Crystal & Symmetry & Case & Theory & Remark & Result \\
\hline
Rb2KNbO4 & I-42m & - & r²SCAN & - & elastic constant C33 51.98 GPa; elastic constant C44 7.12 GPa; Poisson's ratio (Hill average) 0.388; longitudinal speed of sound in a polycrystal 3.648 km/s; transverse speed of sound in a polycrystal 1.560 km/s; elastic Debye temperature 183.3 K \\
WTi8 & I4/mmm & on the lattice of WMo8 & HSE & - & calculated band gap 0.00 eV \\
PtPd5As & P4/mmm & - & MACE-MPA-0 (machine-learned potential) & - & bulk modulus 160 GPa \\
Fe3Cu5 & P2/m & at 4 GPa & GGA-PBEsol & doubtful & density of states within about 0.4 eV of the Fermi level 0.861 states/eV per atom; largest spin moment on one atom 2.576 μB \\
MgZrNi2 & P4/mmm & P4/mmm-ordered, unlike-pair fraction 33% & GGA-PBEsol & - & density of states within about 0.4 eV of the Fermi level 0.694 states/eV per atom \\
KSnAs & P63mc & biaxially strained by -1% in the (10-10) plane & r²SCAN & - & electron effective mass 0.11 m_e \\
Y5SiSe4 & I4/m & - & r²SCAN+D3(BJ)-ATM & - & volume 24.0 Å³/atom \\
TlSeS & P21/c & - & r²SCAN & - & electron effective mass 0.69 m_e \\
BaSnS3 & Pm-3m & at 12 GPa & vdW-DF-cx & - & calculated band gap 0.00 eV \\
CuZnGaSe3 & Cm & Cm-ordered, unlike-pair fraction 57% & PET-OMat-S (machine-learned potential) & - & energy relative to the Cm order with 71% unlike pairs 23.54 meV/atom \\
La2MnPt3As4 & P-4m2 & spins antiparallel between neighbouring (100) planes & HSE & - & magnetic moment 0.00 μB/atom \\
Sn3P4 & P-43m & - & LDA & - & volume 23.9 Å³/atom \\